Computed values

compound & theory & internuclear separation of the reacting V–Cl bond in the first reactant [angstrom] & Mayer bond order in reactant 1 of the V–Cl bond involved in the reaction & q(V) (Hirshfeld, reactant 1) [e] & internuclear distance of the reacting H–O bond in the second reactant [angstrom] & MBO of the reacting H–O bond in reactant 2 \\
\hline
reaction of VOCl$_3$ with H$_2$O$_2$ to form VO(OOH)Cl$_2$ and HCl in the gas phase & ωB97X-D3(BJ) & 2.12 & 1.12 & 0.45 & 0.97 & 0.98 \\